DFT results

Within HSE06, Sc2TeS2 (Immm) is found to have a computed E<sub>g</sub> of 1.6 eV.
SiClF3 (P21) was studied in HSE06, where its computed E<sub>g</sub> equals 8.1 eV.